r²SCAN+rVV10 run on low-cristobalite SiO2(101) with 4.9 single silanol groups per square nanometre, reaction O-Ru(C5H5)* + N2H4 → O-Ru(NHNH2)* + CpH (co-reactant's ligand exchange; following O-H* + RuCp2 → O-Ru(C5H5)* + CpH; the grafted Ru is bonded to one O and one OH of the surface), 1.63 nm² surface cell (remark: this method missed its lab check on barriers; a spin crossing wasn't calculated; the path ends above the lowest product, and the step's own rise may be far lower) finished: ΔE‡_overall, largest rise from any state to a subsequent one, desorption step included = 4.01 eV